First-principles data

Calculations on Ni₅Ir in C2/m with r²SCAN yield a density of 11.90 g/cm^3, an energy above the lowest-energy combination of other phases of 15 meV per atom, an E_coh of 5.06 eV/atom and a Fermi-level density of states of 1.11 per eV per atom.
Calculations on ScInSe₃ in Fddd with r²SCAN yield a density of 5.15 g/cm^3, an energy above the lowest-energy combination of other phases of 68 meV per atom and an E_coh of 4.06 eV/atom.
With r2SCAN+rVV10, we obtain for WPd₄ in R3̄m a density of 13.62 g/cm^3, an energy above the lowest-energy combination of other phases of 104 meV per atom, an E_coh of 5.23 eV/atom and a Fermi-level density of states of 1.06 per eV per atom.
Calculations on FeZn in P4/mmm with r²SCAN yield a density of 8.06 g/cm^3, an energy above the lowest-energy combination of other phases of 4 meV per atom and a Fermi-level density of states of 0.39 per eV per atom.
With r²SCAN, we obtain for Fe₃Co₇ in P4/mmm a density of 8.58 g/cm^3, an energy above the lowest-energy combination of other phases of 10 meV per atom, an E_coh of 4.83 eV/atom and a Fermi-level density of states of 0.78 per eV per atom.
With r²SCAN, we obtain for Cu₈Ti₁₅SbO₄₀ in P1 a density of 4.84 g/cm^3, an energy above the lowest-energy combination of other phases of 67 meV per atom, an E_coh of 5.94 eV/atom and a Fermi-level density of states of 0.16 per eV per atom.
Calculations on Li₄V₅O₁₀ in P1 with r2SCAN+U yield a density of 4.12 g/cm^3 and an energy above the lowest-energy combination of other phases of 32 meV per atom.
Calculations on Y₂Mo₄O₁₅ in P2₁/c with r²SCAN yield a density of 3.98 g/cm^3, an energy above the lowest-energy combination of other phases of -3 meV per atom and an E_coh of 6.10 eV/atom.
With r²SCAN, we obtain for YCu4Al in Cmmm a density of 6.80 g/cm^3, an energy above the lowest-energy combination of other phases of -9 meV per atom, an E_coh of 4.21 eV/atom and a Fermi-level density of states of 0.46 per eV per atom.
Calculations on Lu₂₄Cu₂₃TiO₇₂ in P1̄ with r2SCAN+U yield a density of 8.74 g/cm^3 and an energy above the lowest-energy combination of other phases of 75 meV per atom.
Calculations on Ti₈H in P3̄m1 with r²SCAN yield a density of 4.55 g/cm^3, an energy above the lowest-energy combination of other phases of 48 meV per atom, an E_coh of 4.47 eV/atom and a Fermi-level density of states of 1.05 per eV per atom.
Calculations on Ti₄SnO₁₀ in Cmmm with r²SCAN yield a density of 4.84 g/cm^3, an energy above the lowest-energy combination of other phases of 25 meV per atom and an E_coh of 6.37 eV/atom.
With r2SCAN+rVV10, we obtain for La₃InO₆ in Ia3̄ a density of 6.17 g/cm^3, an energy above the lowest-energy combination of other phases of 124 meV per atom and an E_coh of 6.42 eV/atom.
With GGA-PBEsol, we obtain for CuTa₂Te₄ in P2₁/m a density of 9.48 g/cm^3, an energy above the lowest-energy combination of other phases of 31 meV per atom and a Fermi-level density of states of 0.35 per eV per atom.
As measured, Er2CdS4 (Fd-3m) has a density of 5.41 g/cm³ (spinel, experimental). With r2SCAN+rVV10, we obtain for Er2CdS4 in Fd-3m a density of 5.57 g/cm^3 and an energy above the lowest-energy combination of other phases of -8 meV per atom.
With r²SCAN, we obtain for Fe2Zn in P-3m1 a density of 7.83 g/cm^3, an energy above the lowest-energy combination of other phases of 95 meV per atom, an E_coh of 3.51 eV/atom and a Fermi-level density of states of 0.70 per eV per atom.